First-principles data

[MACE-MPA-0 (machine-learned potential)] V3Mn3Sn2 in Pm, -1% uniaxial strain along [010]: volume = 14.8 Å³ per atom
[rev-vdW-DF2] Sn2Ta2TiSe10 in P3m1: formation enthalpy = -0.64 eV atom⁻¹
[PBEsol] ScInSiGeO7 in P1, -2.4% biaxial strain in the (001) plane: volume = 11.9 Å³ per atom
[PBE] TiAlN2 in P-4m2: basal-plane ρλ = 9.676 10⁻¹⁶ Ω m², ρλ figure of merit for c-axis transport = 24.62 10⁻¹⁶ Ω m²